Au2Cs4SbAs (No. 38); hybrid DFT (HSE06); S-wave velocity of the polycrystalline material 0.910 km/s; θ_D from the mean sound velocity 88.82 K
monoclinic HfO2 (No. 14), +3% shear strain between [100] and [010]; DFT (PBEsol) (remark: without LO-TO splitting); highest optical phonon frequency at Γ 762 cm⁻¹ [observed: unstrained HfO2 (monoclinic, P21/c): highest zone-centre phonon 774 cm⁻¹ (highest Raman-active mode, Raman spectroscopy)]
ZnHgCd2Se4 (No. 8), -1.6% biaxial strain in the (001) plane; hybrid DFT (HSE06); computed E_gap 1.1 eV
AgCu2Ga (P-6m2); LDA (VWN); density of electronic states g(E) within roughly 0.2 eV on either side of the Fermi level 0.227 states/eV per atom; avg. Fermi velocity v_F 9.735 10⁵ m/s